Q: What does DFT-PBEsol give for Ca3Ru2O7 (bilayer calcium ruthenate) [I4/mmm, #139] (in the Sr3Ru2O7 lattice) (remark: doubtful)?
A: The magnetization M is 0.26 μ_B/atom.

Task: estimate the DFT-PBEsol result for a two-dimensional structure of AlFeP2S6.
Answer: magnetization M 0.30 μ_B/atom

Q: What does DFT (LDA) give for Sr2ZrRuO6 [I4/m, #87] (+2% (001) biaxial strain)?
A: The magnetization M is 0.20 μ_B/atom.

Task: estimate the DFT-PBE result for MnZnCl4 [Cmmm, #65].
Answer: magnetization M 0.83 μ_B/atom

Q: What does DFT (LDA) give for CuMnVF6 [P42nm, #102]?
A: The magnetization M is 0.78 μ_B/atom.

In the lab, FePd (disordered fcc, Fm-3m) shows a saturation moment per atom of 1.5 μB (298 K, atomically disordered).
Task: estimate the DFT (LDA) result for L10 iron palladium (ferromagnetic).
Answer: magnetization M 1.57 μ_B/atom

Task: estimate the DFT-PBE result for kappa-Fe3AlC [Pm-3m, #221].
Answer: magnetization M 0.62 μ_B/atom

Q: What does DFT-PBEsol give for NbCo [P-6m2]?
A: The magnetization M is 0.32 μ_B/atom.

Task: estimate the LAK result for CuZnO2 [P-4m2, #115].
Answer: magnetization M 0.25 μ_B/atom

Task: estimate the DFT-PBE result for HfNbTi2O8 [C222, #21].
Answer: magnetization M 0.06 μ_B/atom

Q: What does DFT-PBEsol give for WMnP2Br2 [P-6m2, #187]?
A: The magnetization M is 0.82 μ_B/atom.

Q: What does DFT-PBE give for RbNiP3O9 [R3]?
A: The magnetization M is 0.14 μ_B/atom.

Q: What does LAK give for Mg4VN4 [P-43m, #215]?
A: The magnetization M is 0.11 μ_B/atom.

Task: estimate the DFT-r2SCAN result for LaPdFeGe2 [F222, #22] (-1.6% (001) biaxial strain).
Answer: magnetization M 0.00 μ_B/atom

Task: estimate the DFT-PBEsol result for a two-dimensional structure of NiPO3 (in the TiPO3 lattice).
Answer: magnetization M 0.40 μ_B/atom

Task: estimate the DFT-PBE result for Ta3Fe3S8 [R-3m, #166] (in the Ru3Fe3S8 lattice) (remark: doubtful).
Answer: magnetization M 0.21 μ_B/atom

Q: What does DFT-PBEsol give for LiAsCr4O8 [I-4m2, #119] (+0.5% (001) biaxial strain)?
A: The magnetization M is 0.00 μ_B/atom.

Task: estimate the DFT-PBEsol result for Fe2Co2BC [Pm] (-3% uniaxial strain along [100]).
Answer: magnetization M 0.73 μ_B/atom

Task: estimate the DFT (LDA) result for IrCo3 [P-6m2].
Answer: magnetization M 1.13 μ_B/atom

Task: estimate the DFT-r2SCAN result for Mg7V [Fm-3m] (remark: not the ground state).
Answer: magnetization M 0.39 μ_B/atom

Q: What does DFT-PBE give for cubic perovskite calcium ruthenium trioxide (in the SrRuO3 lattice) (remark: doubtful)?
A: The magnetization M is 0.40 μ_B/atom.

Task: estimate the DFT (LDA) result for a two-dimensional structure of ZrVP2Cl2.
Answer: magnetization M 0.15 μ_B/atom

Q: What does LAK give for GdVO4 [I41/amd] (+2% biaxial strain in the (110) plane, other dimensions held)?
A: The magnetization M is 1.17 μ_B/atom.

Q: What does DFT-PBEsol give for a two-dimensional structure of NiI2 (nickel diiodide)?
A: The magnetization M is 0.67 μ_B/atom.

Task: estimate the DFT-PBEsol result for CrN (chromium mononitride) [I4/mmm, #139] (applied [110]–[001] shear of +1.5%).
Answer: magnetization M 0.00 μ_B/atom

Task: estimate the DFT-r2SCAN result for Ti3VO8 [Cm, #8] (-1% (001) biaxial strain).
Answer: magnetization M 0.08 μ_B/atom

Task: estimate the DFT-PBE result for CaMnPb2 [I-4m2].
Answer: magnetization M 0.00 μ_B/atom

Q: What does LDA (VWN) give for a two-dimensional structure of VSnS4 (in-plane strain: +2%, biaxial)?
A: The magnetization M is 0.10 μ_B/atom.

Q: What does DFT-PBEsol give for GeV2Te4 [I-4m2] (on the lattice of GeSb2Te4)?
A: The magnetization M is 0.57 μ_B/atom.

Task: estimate the DFT-PBEsol result for MnCuAlSn [P4mm] (+3.6% biaxial strain in the (001) plane, other dimensions held).
Answer: magnetization M 0.00 μ_B/atom

Q: What does DFT-PBE give for TiVO3 [R3c, #161] (-2% (10-10) biaxial strain)?
A: The magnetization M is 0.00 μ_B/atom.

Task: estimate the rSCAN result for MnPSe3 (manganese phosphorus triselenide) [R-3, #148] (at p = 8 GPa).
Answer: magnetization M 0.00 μ_B/atom